Simulation summary

* SnAlLiSc (Pmmm), constrained to the ScAgAlSn lattice: HSE06 hybrid DFT DOS within ~0.2 eV of EF 0.236 states/eV per atom, mean Fermi velocity ⟨vF⟩ 8.066 10⁵ m/s, G_VRH 49.22 GPa, VRH Young's modulus 115.3 GPa, Poisson's ratio (Voigt–Reuss–Hill average) 0.172, aggregate compressional wave velocity VP 5.439 km s⁻¹
* A7 P (R3̄m), -1% equibiaxial strain in (0001): HSE12s DOS within ~0.2 eV of EF 0.140 states/eV per atom
* DyAgCu4 (F-43m), -2% biaxial strain in the (111) plane: PBEsol+SOC (remark: doubtful) DOS within ~0.2 eV of EF 1.460 states/eV per atom
* Lu2CuO4 (I4/mmm), on the lattice of La2CuO4: r2SCAN meta-GGA DOS within ~0.2 eV of EF 0.106 states/eV per atom
* InZnY (C2/m): DFT (PBEsol) DOS within ~0.2 eV of EF 0.711 states/eV per atom
* Fe2CoPt2Ni3 (Pmmm): AM05 DOS within ~0.2 eV of EF 0.715 states/eV per atom, spin polarization ratio near the Fermi energy -45.40 %, largest single-site spin moment (m_max) 2.947 μ_B
* NaRuO3 (P21/m): r2SCAN+SOC DOS within ~0.2 eV of EF 0.295 states/eV per atom, largest single-site spin moment (m_max) 0.623 μ_B, magnitude of the largest atomic orbital magnetic moment 0.019 μ_B
* Sn₄Pt (Ccce): DFT-LDA DOS within ~0.2 eV of EF 0.328 states/eV per atom
* Ga₂ZnTa (P4/mmm), constrained to the TaZnAl₂ lattice: DFT (PBEsol) DOS within ~0.2 eV of EF 0.497 states/eV per atom
* Al₃Ru₂ (I4/mmm), +0.75% strain applied along the [100] axis: DFT (PBEsol) (remark: doubtful: the average over energy may be far from the value at the Fermi level itself, and can even change the other way) DOS within ~0.2 eV of EF 0.263 states/eV per atom
* AgCaTe₂ (P4/mmm): BLYP DOS within ~0.2 eV of EF 0.519 states/eV per atom, mean Fermi velocity ⟨vF⟩ 4.958 10⁵ m/s
* orthorhombic FeTe₂: DFT (PBEsol) DOS within ~0.2 eV of EF 0.126 states/eV per atom
* Ni₆Hf₂B (Fm3̄m): TPSS DOS within ~0.2 eV of EF 0.708 states/eV per atom
* Cu₂NbTi₃ (P4/mmm): WC DOS within ~0.2 eV of EF 1.461 states/eV per atom
* Sn₂Ag₆Na (P4/mmm): DFT (PBEsol) DOS within ~0.2 eV of EF 0.374 states/eV per atom, G_VRH 15.02 GPa, VRH Young's modulus 41.55 GPa, elastic stiffness coefficient c11 68.88 GPa, elastic stiffness coefficient c12 54.07 GPa, elastic stiffness coefficient c13 54.08 GPa
* PdHBr6 (C2/m): vdW-DF DOS within ~0.2 eV of EF 1.067 states/eV per atom